| Formula | Space group | System | Functional | Remark | Result |
|---|---|---|---|---|---|
| cubic rhodium metal | Fm-3m | Au solute atom at an Rh lattice site, coherent TB on (111), | RPBE on r²SCAN geometries | not checked against measurements | E_seg at the site nearest the fault plane, negative for binding -0.018 eV |
| face-centred cubic copper (111) surface beneath a thin melt-quenched titanium layer | - | areal atomic density of layer 26 nm⁻², 2 samples averaged, 89 Å² periodic surface cell | PBEsol + Boltzmann transport | the same calculation in r2SCAN missed its lab check; a learned potential made the layer; so thin a layer can crystallize, which makes the result depend on the cell; a lower electronic state was found but not used | surface diffuseness 1 − p (0 = fully specular) 0.783; one surface's contribution to (ρ − ρ0)d in a thick film 9.05 μΩ cm nm |
| orthorhombic ReAl6 | Cmcm | r²SCAN geometry, b < a < c setting | LAK + Boltzmann transport with a constant mean free path | the same calculation in r2SCAN missed its lab check; the mean Hall coefficient's sign depends on the scattering that is assumed; so anisotropic that a polycrystal's value can lie far from the mean | low-field ordinary Hall constant at 295 K for a field applied along the a direction (positive if hole-like) -1.09 ×10⁻¹⁰ m³/C; ordinary RH (B ∥ b, B → 0, 295 K) -2.26 ×10⁻¹⁰ m³/C; initial slope dρ_H/dB of the ordinary Hall resistivity at 295 K for B ∥ c (negative if electron-like) 0.409 ×10⁻¹⁰ m³/C; ordinary Hall coefficient R0 in the weak-field limit at 295 K, averaged over directions (negative for electron-like carriers) -0.979 ×10⁻¹⁰ m³/C |
| clean MgO(100) surface | - | reacted H2S (split into SH (on Mg) and H (on O)), coverage = 0.71/nm2 | r²SCAN on r²SCAN+rVV10 geometries | other products may be lower | change in the vacuum energy level from the adsorbate-free to the adsorbate-covered surface 0.78 eV |